Calculated properties

hafnium oxide (HfO$_{2}$) (P2$_{1}$/c, monoclinic), decohesion between adjacent (100) planes, baddeleyite structure, axes a < b < c, β = 100°, cut between atomic planes 0.72 Å apart, with O outermost on both sides by r2SCAN meta-GGA → number of broken bonds per unit area 14.6 per nm², P-wave modulus perpendicular to the plane 380 GPa
hydroxylated ZrO$_{2}$ (monoclinic) (-111), 4.5 bridging OH/nm^2, reaction (O)2Zr(C5H5)(NMe2)* + H2O → (O)2Zr(C5H5)(OH)* + HNMe2 (co-reactant's ligand exchange; following O-H* + ZrCp(NMe2)3 → O-Zr(C5H5)(NMe2)2* + HNMe2 and then O-H* + O-Zr(C5H5)(NMe2)2* → (O)2Zr(C5H5)(NMe2)* + HNMe2; the grafted Zr is bonded to three O of the surface), 1.33 nm² cell by transition-state theory on RPBE//r²SCAN+rVV10 (remark: r2SCAN+rVV10 missed its lab check on barriers) → log10 k (s⁻¹) for barrier crossing from the adsorbed state, 400 °C 10.0
Si(100)-(2×1), with one H on each dimer atom, reaction Si-H* + BCl3 → Si-BCl2* + HCl (ligand exchange on a hydrogen-ended surface), 1.18 nm² cell by r²SCAN+rVV10 → ΔZPE‡ (transition state minus adsorbed state) -0.07 eV, ΔZPE of the transition state relative to the separated reactants -0.06 eV, ZPE correction to the adsorption energy of the unreacted adsorbed state 0.01 eV, ZPE contribution to the overall reaction energy, with reactants and products both at infinite separation -0.05 eV
amorphous SiO$_{2}$ with 4.1 OH/nm², reaction [C2H3O2]* + Ru(EtCp)(NC4H4) → EtCp* + [C2H3O2]Ru(NC4H4) (Ru(EtCp)(NC4H4) = (ethylcyclopentadienyl)(pyrrolyl)ruthenium) at a full inhibitor layer of acetic acid (bound by AcOH + OH* → C2H3O2* + H2O; 3.4 per nm²), 1.45 nm² cell by rev-vdW-DF2//r²SCAN+rVV10 (remark: not checked against measurements; one patch of a glass that a learned potential made; the slab has a lower form) → ΔE, separated reactants → separated products 2.54 eV
amorphous In-Zn oxide (In:Zn = 1:3), O atom (neighbours Zn at 1.97 Å (which has 5 O), In at 2.06 Å (3 O), In at 2.28 Å (6 O); 3.36 Å from the defect) at an O vacancy (charge +1; the missing O was bonded to 2 In and 2 Zn; nearest metals In at 1.8 Å, In at 2.3 Å, Zn at 2.5 Å, Zn at 2.9 Å and Zn at 2.9 Å) by r2SCAN meta-GGA (remark: not checked against measurements; a learned potential made the glass; it may ionize in a larger cell; this form is never the stable one in HSE06) → oxygen-17 isotropic hyperfine coupling (HFC) -43.8 MHz, principal value of A(¹⁷O) with the smallest magnitude -29.8 MHz, principal ¹⁷O hyperfine coupling constant of intermediate magnitude -30.1 MHz, ¹⁷O hyperfine tensor eigenvalue of greatest magnitude -71.6 MHz
melt-quenched amorphous InGaZnO$_{4}$ (quench rate 3 K/ps), Ga atom (bonded to 4 O at 1.82 to 1.85 Å), defect-free, quenched sample 3 by HSE06 on r²SCAN geometries (remark: such values missed their lab check; a learned potential made the glass; the sign means little, as η is near 1) → ⁷¹Ga QCC (C_Q) -9.5 MHz
palladium silicide (Pd$_{2}$Si) (P-62m, hexagonal), Si on the Pd site, the 3f Pd site by r²SCAN + defect scattering theory (remark: not checked against measurements; the crystal distorts easily, so it may depend on the cell; may depend on the cell's size; may not be converged with the cell's size) → orientationally averaged specific residual resistivity (dilute limit) 26.9 μΩ cm per at.%, Δρ$_{0}$,a/c in the dilute limit 31.5 μΩ cm per at.%, Δρ$_{0}$,c per at.% in the dilute limit 17.5 μΩ cm per at.%
sinoite (disilicon dinitride oxide), Si-site B adjacent to O-site F, charge 0 by r2SCAN meta-GGA → net Bader charge of one nitrogen atom located 3.2 Å from the centre of the defect -2.31 e, net Bader charge of one silicon atom located 3.3 Å from the centre of the defect 3.12 e, net Bader charge of one nitrogen atom located 3.4 Å from the centre of the defect -2.31 e, net Bader charge of one silicon atom located 3.4 Å from the centre of the defect 3.12 e, N Bader charge (mean of 2 atoms, 3.5 Å from defect centre) -2.31 e, N Bader charge (mean of 2 atoms, 3.8 Å from defect centre) -2.31 e